Computed values

compound & space group & system & theory & remark & result \\
\hline
non-crystalline Hf2Si2O5N2 & - & reaction Si-N + HBr → Si-Br + H-N of one molecule with one Si-N bond, in the product, for one typical 1.72 Å Si–N bond, with the attacked Si bonded to 2 O and 2 N and the leaving N to 3 Si at 109° and 128° to the bond & r2SCAN+rVV10 & a learned potential made the glass; other bonds change too; the molecule splits at another bond first; the attacked bond doesn't fully break & distance from the attacked Si to the leaving N 1.88 Å; distance from the attacked Si to the molecule's Br 2.48 Å; distance from the molecule's Br to the transferred H 3.79 Å; distance from the leaving N to the transferred H 1.05 Å \\
amorphous Ga2O3 (a-Ga2O3) & - & Ga atom (bonded to 4 O; 2.57 Å from the defect) at interstitial H (charge +1; as a hydroxyl; nearest metals Ga at 2.4 Å, Ga at 2.4 Å, Ga at 2.5 Å, Ga at 2.5 Å and Ga at 2.6 Å) & HSE06 on r2SCAN geometries & such values missed their lab check; a learned potential made the glass & quadrupole coupling C_Q of ⁷¹Ga 13.7 MHz \\
hydrogen-terminated silicon (100)-(2×1) with singly capped dimer atoms, modified by adding 3.4 × 10¹⁴ cm⁻² of HF & - & recoil ejection of H from the surface, 1.18 nm² slab at 0 K, H launched at 3.707 eV along the outward normal from 1.92 Å below the top atom, 1 bond to substrate Si, single run & r2SCAN molecular dynamics & - & magnetic moment within the H's atomic spheres (at 2.14 fs) 0.00 μB; magnetic moment within the H's atomic spheres (at 4.95 fs) 0.00 μB; magnetic moment within the H's atomic spheres (at 9.2 fs) 0.32 μB; magnetic moment within the H's atomic spheres (at 15.29 fs) 0.36 μB; magnetic moment within the H's atomic spheres (at 23.26 fs) 0.38 μB \\
fluorinated m-HfO2(001) with 7.6 bridging F/nm² & - & surface Hf atom (bonded to 4 O, 2 F and H, and to C of the adsorbate; 1.0 Å below the adsorbate-free surface's top heavy atom) beside intact adsorbed ZnEt2, adsorbed at a surface density of 0.95 × 10¹⁴ per cm² & HSE06 ΔSCF on r2SCAN+rVV10 geometries & its lab check passed, but had no case like this; one of several forms of this termination; the surface is metastable, as it has a lower form; less sure for a transition metal in a compound & core-level Hf 4f7/2 binding-energy shift (relative to the substrate's own line) 0.21 eV \\
[Hf(H3SiO4)2(H2O)6]²⁺ complex in water & - & dodecahedral, singlet, ligand bound by 2 O, protonated at O ×6; ligand, in any protonation state: silicate & ωB97M-V/SMD//B3LYP-D4 with no outer waters & - & intrinsic atomic orbital charge on Hf 1.75 e; mean intrinsic atomic orbital charge per H3SiO4 ligand -0.46 e; mean intrinsic atomic orbital charge per water ligand 0.19 e; intrinsic atomic orbital charge on the most positive H 0.444 e \\
amorphous InGaZnO_x (In/Ga/Zn molar ratio 2/3/1) & - & In atom (bonded to 5 O; 2.28 Å from the defect) at an O vacancy (charge 0; the missing O was bonded to 2 In, 1 Ga and 1 Zn; nearest metals Zn at 1.4 Å, In at 1.8 Å, In at 2.3 Å, Ga at 2.7 Å and Ga at 3.8 Å) & r2SCAN meta-GGA & not checked against measurements; a learned potential made the glass; with the core hole its sign may differ & initial-state In 1s binding-energy shift (relative to its element's mean in the defect-free film) 0.26 eV; initial-state In 1s binding-energy shift (relative to the same atom without the defect) 0.20 eV \\
wurtzite GaN & P63mc & Al on Ga's site next to Ca on Ga's site, charge 0, spin 1/2, about C1 symmetry, nucleus: Ga with 4 N at 1.92 to 1.98 Å, 1.98 Å from the atom with the most spin & r2SCAN on HSE06 geometries & - & quadrupole coupling eQVzz/h of ⁶⁹Ga 21.5 MHz; net spin on the atom (in its Voronoi cell) -0.006 electrons \\
NH2NH adsorbed on Rh(111) precovered with 1.3 hfac per nm² & - & 1.57 nm² cell, hfac: hexafluoroacetylacetonate & optB88-vdW//rev-vdW-DF2 & the same calculation in rev-vdW-DF2 missed its lab check on clean surfaces; the clean surface's cell may differ in width & change in adsorption energy from the clean surface (positive if weaker) -0.36 eV \\
baddeleyite (ZrO2) & - & gallium–vacancy defect pair (GaZr–VO), charge 0, spin 1/2, on the O site with 3 Zr at a mean 2.09 Å, about C1 symmetry, nucleus: Zr with 7 O at 2.06 to 2.29 Å, 3.4 Å from the atom with the most spin & HSE06 hybrid DFT & this charge is never the stable one & net spin on the atom (in its Voronoi cell) 0.007 electrons; net s spin on the atom (in its PAW sphere) 0.002 electrons; net d spin on the atom (in its PAW sphere) 0.005 electrons \\
SiH3 adsorbed on Ru(10-15) precovered with 1.8 acac per nm² & - & 1.69 nm² cell, acac: acetylacetonate & optB88-vdW//rev-vdW-DF2 & the same calculation in rev-vdW-DF2 missed its lab check on clean surfaces & formation energy (against SiH4(g) and H2(g)) -2.52 eV \\
bare AlN(10-10) & - & C atom (in C2H5; bonded to 2 H and C, and to Al of the surface) of reacted GaEt3 (split into C4H10Ga (on Al and N) and C2H5 (on Al)), coverage 1.08 per nm² & PBEsol ΔSCF on r2SCAN+rVV10 geometries & not checked against measurements; other products may be lower & core-level C 1s binding-energy shift (relative to C bonded to 2 H, C and Ga in gaseous GaEt3) -1.73 eV \\
amorphous Ga-Zn mixed oxide with a molar Ga-to-Zn ratio of 1:5 & - & O atom (bonded to 1 Ga and 2 Zn at 1.81 to 1.95 Å), quenched structure 6, no defects & LAK on r2SCAN geometries & such values missed their lab check; a learned potential made the glass & quadrupole coupling C_Q of ¹⁷O 4.41 MHz \\
(001) slab of Hf0.5Zr0.5O2 in the polar orthorhombic Pca2_1 phase between the NiO2 faces of shorted LaNiO3(001) electrodes & - & 8 cation planes thick, ordered alloy, cubic perovskite LaNiO3 strained to fit the film, abrupt single-domain model, polarization counted from cubic fluorite & r2SCAN+rVV10 & not checked against measurements; the electrode is strained by up to 6.2%; an electrode reconstructed; a band edge is near the Fermi level in r2SCAN+rVV10, so carriers may spill into the film & out-of-plane electric field in the film (negative if it opposes the polarization) -1.0 MV/cm \\
alpha-Al2O3 & R-3c & La on Al's site next to a vacancy of O, charge -1, spin 1/2, about C1 symmetry, nucleus: O with 4 Al at 1.86 to 2.06 Å, 2.9 Å from the atom with the most spin & DD-PBE0 on HSE06 geometries & - & isotropic ¹⁷O hyperfine coupling a -24.9 MHz; axial ¹⁷O hyperfine coupling b (A∥ = a + 2b) -2.96 MHz; quadrupole coupling eQVzz/h of ¹⁷O 2.75 MHz; net spin on the atom (in its Voronoi cell) 0.024 electrons \\
4H-SiC & - & gallium–phosphorus defect pair (GaSi–PSi), 4H polytype, charge 0, Cs symmetry, atom: the defect's P, with 4 C as neighbours & r2SCAN meta-GGA & - & single-atom (Einstein) wavenumber (stiffest axis, with all other atoms held) 538 cm-1; single-atom (Einstein) wavenumber (middle axis, with all other atoms held) 514 cm-1; single-atom (Einstein) wavenumber (softest axis, with all other atoms held) 510 cm-1 \\
aqueous Si-Ge scission with the HF/H3O⁺ pair as the etchant (SiH(GeH3)(OH)-GeH3 cluster for SiGe) & - & extra explicit H2O: 3, etchant: 1 mol/L, preassociated, mechanism: associative & PBE0-D3(BJ)/SMD//B3LYP-D4 & this method missed its lab check; the change with temperature is unreliable; ωB97M-V's barriers for Ge and SiGe are far above those from measured etch rates & log10 of the Eyring rate per bond in s⁻¹ (80 °C, 1 mol/L of preassociated etchant) -3.2 \\